Formula & Space group & Functional & Result \\
\hline
GaB$_2$Sb$_3$ & No. 156 & DFT (LDA) & volume per atom 20.6 Å³ per atom \\
In2Al2PSb2As & C2 & DFT-PBEsol & theoretical minimum direct band gap 0.760 eV \\
VTa$_5$Pt$_2$ & No. 115 & MACE-MPA-0 (machine-learned potential) & wavenumber of the lowest-lying optical phonon at the Brillouin zone centre (negative if imaginary) 75.75 1/cm \\
LiIrTe$_2$ & No. 166 & MACE-MPA-0 (machine-learned potential) & formation enthalpy -0.43 eV/atom \\